DFT results

When Cu₂CdPbS₂Se₂ in No. 5 (+2.4% shear deformation between [010] and [100]) is calculated with r2SCAN, the mean NN distance is 2.396 Å, the shortest Se–neighbor distance in the first coordination shell is 2.440 Å and the longest Se bond length in the first coordination shell is 2.707 Å. When KAs₃ in No. 140 is calculated with PBEsol (remark: doubtful), the mean NN distance is 2.557 Å, the a-axis lattice constant is 7.446 Å, the lattice parameter c is 8.988 Å and the average As-site bond length (first coordination sphere) is 2.249 Å. We ran r2SCAN+D3(BJ) on ordered NaGaS₁.₅Se₀.₅ in No. 160 (fixed In₂Ga₂S₃Se cell) and found that its mean NN distance is 2.479 Å and its mean Na-site bond distance (CN = 4) is 2.759 Å. We ran r2SCAN on zinc-blende BeS in F-43m (+1.5% biaxial strain in the (110) plane, other dimensions held) and found that its mean NN distance is 2.124 Å, its shortest S–neighbor distance in the first coordination shell is 2.124 Å and its longest S bond length in the first coordination shell is 2.138 Å. We ran r2SCAN on GaAlN2 in Cm (+2.25% uniaxial strain along [100], other dimensions held) and found that its mean NN distance is 1.914 Å, its shortest N–neighbor distance in the first coordination shell is 1.901 Å and its longest N bond length in the first coordination shell is 1.975 Å. When RbC in P-62m (on the lattice of CsC) is calculated with r2SCAN, the mean NN distance is 2.304 Å and the mean Rb-site bond distance (CN = 6) is 3.386 Å. We ran r2SCAN on ScMoN₃ in No. 63 (fixed YMoN₃ cell) and found that its mean NN distance is 1.962 Å and its mean Sc-site bond distance (CN = 7) is 2.396 Å. When Y3ScO6 in R-3 (+2% uniaxial strain along [11-20], other dimensions held) is calculated with r2SCAN, the mean NN distance is 2.163 Å, the shortest Sc–neighbor distance in the first coordination shell is 2.112 Å and the longest Sc bond length in the first coordination shell is 2.168 Å. We ran r2SCAN on AgCuIn₂Se₄ in No. 82 (+1.5% shear deformation between [001] and [100]) and found that its mean NN distance is 2.501 Å, its shortest Ag–neighbor distance in the first coordination shell is 2.638 Å and its longest Ag bond length in the first coordination shell is 2.646 Å. When ordered Sn₀.₂₅Si₀.₇₅O₂ in No. 71 (fixed SnGe₃O₈ cell) is calculated with r2SCAN, the mean NN distance is 1.861 Å and the mean Si-site bond distance (CN = 6) is 1.890 Å. We ran r2SCAN on B2 CoGa in No. 221 (uniaxially strained by +2% along [001], zero transverse strain) and found that its mean NN distance is 2.480 Å, its shortest Ga–neighbor distance in the first coordination shell is 2.480 Å and its longest Ga bond length in the first coordination shell is 2.480 Å. When Ba₂LaNbO₆ in No. 148 (fixed Ba₂LaBiO₆ cell) is calculated with r2SCAN, the mean NN distance is 2.220 Å and the mean Nb-site bond distance (CN = 6) is 2.026 Å. When Hf₂Ga in No. 139 (fixed Ti₂Ga cell) is calculated with r2SCAN, the mean NN distance is 2.712 Å and the mean Hf-site bond distance (CN = 14) is 2.951 Å. When BaCuZn₃ in No. 107 (fixed BaPtZn₃ cell) is calculated with r2SCAN, the mean NN distance is 2.738 Å and the mean Cu-site bond distance (CN = 5) is 2.585 Å. We ran r2SCAN on InGaZnO₄ in No. 160 (+1.5% shear deformation between [0001] and [112̄0]) and found that its mean NN distance is 1.985 Å, its shortest Zn–neighbor distance in the first coordination shell is 1.974 Å and its longest Zn bond length in the first coordination shell is 1.998 Å. We ran r2SCAN on KAlSeTe in No. 24 (uniaxially strained by +3.6% along [010], zero transverse strain) and found that its mean NN distance is 2.729 Å, its shortest Te–neighbor distance in the first coordination shell is 2.649 Å and its longest Te bond length in the first coordination shell is 2.649 Å.